- monoclinic magnesium tungsten oxide, Rh_Mg, 1 in 4: vdW-DF-cx (remark: doubtful: it includes the strain energy of another functional's geometry) substitution energy 6.00 eV
- Ca3YPt4 (space group No. 139), V_Ca⁰ (8-fold site), 32-atom cell: HSE06 DOS near EF (about ±0.4 eV) 0.207 states/eV per atom
- Al4P3As (space group Pmm2), neutral Al vacancy (next to 4 P), 32-atom cell: r²SCAN cell spin magnetic moment 3 μ_B, largest local magnetic moment (spin contribution) 0.387 μ_B
- B11 TiAg(101) surface, 5.4 Å film: rMS-RPBEl (remark: doubtful: it includes the strain energy of another functional's geometry) surface energy γ 1.58 J m-2
- MgGa2, film, in (0001) orientation,, about 10 Å thick, with In for the outermost Ga: PBEsol (remark: doubtful) DOS near EF (about ±0.2 eV) 0.482 states/eV per atom
- magnesium germanium diphosphide (MgGeP2) (space group No. 122), F_P, 1 in 20: DD-RSH-CAM+SOC calculated largest energy gap near the Fermi level 1.561 eV, calculated energy gap between occupied and unoccupied states 1.561 eV; vs expt.: undoped MgGeP2 (sphalerite, F-43m): band gap = 2.0 eV
- BaGaP2O8 (space group No. 12), C_P, 1 in 8: r²SCAN (remark: doubtful: the average over energy may be far from the value at the Fermi level itself, and can even change the other way) DOS near EF (about ±0.4 eV) 0.650 states/eV per atom
- V2MoMn (space group No. 51): mBEEF calculated electronic band gap 0.00 eV
- CoTi2Se4 (space group No. 12): PBEsol ΔHf -0.98 eV/atom
- Co2AgCu2Al5 (space group Cm), (010) surface, 6.0 Å film: r²SCAN mean distance to the closest neighbouring atom 2.417 Å, z_max − z_min of the slab's atomic positions 4.348 Å, smallest interatomic separation 2.324 Å
- TiTaMo2 (space group No. 123): HSE06 DOS near EF (about ±0.4 eV) 1.041 states/eV per atom
- La3IrAu (space group No. 63): PBEsol V/N 29.0 Å^3/atom